DFT results

Within r2SCAN, PtNiGeSi (0 1 0) [Pmn21, No. 31] (t_film = 10.8 Å) is found to have an E_vac − EF of 4.82 eV.
An Y(Mg)^{×} center in MgY2Te4 [P-6m2, No. 187] (28-atom host supercell, chemical potentials taken from the elemental phases) was studied in PBEsol (remark: doubtful: it includes the strain energy of another functional's geometry), where its E_f equals -0.66 eV.
A Ge(Si)^{×} center in ordered Si0.5Ge0.5 [Imm2, No. 44] (Si-rich chemical potentials, 32 atoms per supercell, biaxial ε∥ = -1.2% in (110)) was studied in PBE, where its E_f equals -0.09 eV.
A (111)-oriented film of CoSi2 (thickness ≈ 9 Å, Fe substituted for the outermost Si) was studied in PBE, where its DOS within ~0.2 eV of EF equals 0.366 states/eV per atom, its DOS spin polarization near EF equals -2.42 % and its largest atomic spin magnetic moment equals 2.653 Bohr magnetons.
Cl substituting for Se in WSeTe [P63mc] (1 in 8) was studied in optB88-vdW, where its calculated largest spacing between adjacent energy levels near the Fermi level equals 0.601 eV and its calculated E_gap (HOMO-LUMO) equals 0.000 eV.
Within PBE, hcp Al (11-20) [P63/mmc, No. 194] (t_film = 10.0 Å) is found to have a ⟨dNN⟩ of 2.768 Å, a film thickness (nucleus to nucleus) of 8.350 Å and a shortest nearest-neighbor distance of 2.753 Å.
Be2SiGeAs4 [I-4, No. 82] was studied in r2SCAN, where its transverse wave speed cT in a polycrystalline solid equals 3.683 km/s and its θD^el equals 450.3 K.
Within r2SCAN, γ′-TiCo3 (1 1 1) (t_film = 6.1 Å) (remark: doubtful) is found to have a magnetization M of 0.77 μB per atom.